DFT results

| Compound | Symmetry | Case | Method | Result |
|---|---|---|---|---|
| orthorhombic Ba2TiSnO6 | No. 38 | under uniaxial strain of +2.4% in the [100] direction | optB88-vdW | volume 14.3 Å³ per atom |
| orthorhombic ordered Si0.5Ge0.5 | No. 51 | +1% (010) biaxial strain | MACE-MPA-0 (machine-learned potential) | volume 22.0 Å³ per atom |
| trigonal SnHg2SeTe2 | No. 164 | - | TPSS | density of states within about 0.2 eV of the Fermi level 0.285 states/eV per atom |
| hexagonal BeSc2P2S | No. 187 | - | PBEsol | hole mass (harmonic mean over directions) 0.383 m_e |
| orthorhombic CoNiGeSi | No. 26 | under uniaxial strain of -3% in the [001] direction | SCAN | density of states within about 0.2 eV of the Fermi level 0.239 states/eV per atom |
| tetragonal ordered ZnS0.4Se0.4Te0.2 | No. 119 | under uniaxial strain of +1% in the [001] direction | PBEsol | lattice constant a 3.969 Å; lattice constant c 28.14 Å; density 5.068 g/cm³; mean distance to the nearest neighbour 2.413 Å; shortest distance from Se to its first shell of neighbours 2.442 Å; longest distance from Se to its first shell of neighbours 2.444 Å |
| hexagonal FeTaSe4 | No. 187 | - | rev-vdW-DF2 | volume 20.4 Å³ per atom |
| monoclinic CuCr2F7 | No. 15 | - | PBE+U | largest spin moment on one atom 2.910 μB |
| hexagonal silicon carbide | No. 187 | - | PBE | density of states within about 0.2 eV of the Fermi level 0.290 states/eV per atom; mean Fermi velocity 10.69 10⁵ m/s |
| rhombohedral IGZO | No. 160 | -0.75% (0001) biaxial strain | PBE | strain normal to the (0001) plane 0.703 % |
| Fe4AsP | P4mm | - | revPBE | density of states within about 0.4 eV of the Fermi level 0.966 states/eV per atom; largest spin moment on one atom 2.393 μB |
| tetragonal PbCaZr2O6 | No. 123 | - | r2SCAN | volume 14.1 Å³ per atom |